Simulation summary

crystal & space group & system & theory & remark & result \\
\hline
slab model of the tetragonal ZrO$_2$ (001) surface (P42/nmc, free-standing, 6 cation layers) & - & indexed on a 3.6 × 3.6 × 5.2 Å cell, with 1 × (O added as a peroxide) on each face per 26 Å² cell & one-shot HSE06 on r²SCAN+rVV10 orbitals and geometries & this method missed its lab check; the k-mesh can miss a band edge & ionisation energy (from the bulk band edge, mean of both faces) 8.92 eV \\
pseudomorphic Au overlayer on Pt(110) & - & - & r²SCAN+rVV10 & this method missed its lab check on wetting; the slab's magnetism may be an artefact & energy per atom to add monolayer 1 from the unstrained bulk metal (negative if it wets) -0.49 eV; energy per atom to add monolayer 2 from the unstrained bulk metal -0.06 eV; change in surface energy from the first monolayer, against the bulk metal -0.71 J/m²; binding energy per atom of the first monolayer against free atoms (positive if bound) 4.30 eV \\
gas-phase addition of CH$_3$OH to MoO$_2$Br$_2$ to form MoO(CH$_3$O)(OH)Br$_2$ & - & - & ωB97M-V//ωB97X-D3(BJ) & not checked against measurements & reaction enthalpy at 298 K -28.7 kJ/mol; Gibbs energy of reaction at 100 °C and 1 bar 33.2 kJ/mol; Gibbs energy of reaction at 200 °C and 1 bar 50.0 kJ/mol; Gibbs energy of reaction at 300 °C and 1 bar 66.5 kJ/mol; Gibbs energy of reaction at 400 °C and 1 bar 82.8 kJ/mol \\
amorphous In-Ga-Zn oxide (In:Ga:Zn = 1:3:2) & - & Ga atom (neighbours O at 1.80, 1.83 and 1.90 Å; H at 1.72 Å; nearest metal Ga at 3.16 Å; 1.72 Å from the defect) at an O vacancy holding one H (charge +1; as H on metal; the missing O was bonded to 2 Ga and 1 Zn; nearest metals Ga at 1.9 Å, Zn at 1.9 Å, Ga at 2.4 Å, Ga at 3.7 Å and Zn at 3.9 Å) & HSE06 on r²SCAN geometries & such values missed their lab check; a learned potential made the glass & quadrupole coupling C_Q of ⁷¹Ga -18.6 MHz; field-gradient asymmetry η 0.82 \\
amorphous multicomponent oxide with In, Ga and Zn cations in a mole ratio of 2:1:1 & - & O atom (bonded to 1 In, 1 Ga and 1 Zn; 3.63 Å from the defect) at an O vacancy (charge 0; the missing O was bonded to 2 In and 2 Zn; nearest metals Zn at 1.6 Å, Zn at 1.9 Å, In at 2.1 Å, In at 2.5 Å and Ga at 3.4 Å) & r²SCAN & not checked against measurements; a learned potential made the glass; with the core hole its sign may differ & initial-state O 1s binding-energy shift (relative to its element's mean in the defect-free film) -0.12 eV; initial-state O 1s binding-energy shift (relative to the same atom without the defect) -0.05 eV \\
MoH(CO)* → MoH* + CO* on Mo(110) & - & - & rev-vdW-DF2 & this method missed its lab check & activation barrier from the adsorbed reactant 0.63 eV \\
α-quartz SiO$_2$ & P3$_2$21 & complex formed by an interstitial F atom and an interstitial H atom (F$_\text{i}$–H$_\text{i}$), net spin 1 μB at charge -1 and 0 μB at charge -2 & HSE & one charge is never the lowest (negative U); the pair isn't bound at some charges & mass-weighted displacement ΔQ between the charge states (-1/-2) 3.67 amu^½ Å; largest displacement of an atom between the charge states (-1/-2) 0.37 Å \\
wurtzite-type GaN with lutetium substituted on 16.7% of the cation sites & - & (0001) film at 0% biaxial strain, one quasi-random Ga40Lu8N48 cell, uniform polarization reversal through the layered hexagonal structure & LDA & the same calculation in r2SCAN+rVV10 missed its lab check; real films switch at far lower fields & intrinsic coercive field from the path's steepest slope (forward) 36.8 MV/cm; intrinsic coercive field from the path's steepest slope (backward) 37.1 MV/cm \\
YZnAl & P63/mmc & r2SCAN structure & PBEsol + Boltzmann transport with a constant mean free path & the same calculation in r2SCAN missed its lab check & apparent carrier density from the size of the mean Hall coefficient at 295 K 2.83 ×10²² cm⁻³; Hall mobility at 295 K per nm of mean free path 1.52 cm²/(V s) \\
bixbyite In2O3 & Ia-3 & F on O's site next to a vacancy of In, charge -1, spin 1/2, on the In site with 6 O at a mean 2.19 Å, about C1 symmetry & HSE & this charge is never the stable one & net spin on all the F atoms 0.00 electrons; net spin on all the In atoms -0.02 electrons; net spin on all the O atoms 1.02 electrons \\
second intermediate in the aqueous cleavage of the Si-O bond of Si(OH)F2-OSiH3 (a cluster model of SiO2) by HO2⁻ (keeping its O-O bond) & - & 3 further explicit waters, etchant at 1 mol/L, associative path; at this point: adduct & B3LYP-D4/C-PCM & - & Si-O distance (bond to the leaving group) 1.722 Å \\
amorphous SiO$_2$ with one OH group per six Si atoms (Si$_{36}$O$_{75}$H$_6$ model) & - & one H2 molecule, at one cell's bottleneck, in a ring of 11 Si and 11 O atoms, centred 2.32 Å from the nearest atom of the undisturbed glass, closest contact H to O 2.25 Å & r²SCAN+rVV10 & the glass is a bond-switching model & length of the hop over the barrier 2.8 Å; largest net move of an atom of the glass in the hop over the barrier 0.3 Å; barrier of that single hop from its shallower side (at coarser settings) 0.13 eV; barrier of that single hop from its deeper side (at coarser settings) 0.23 eV \\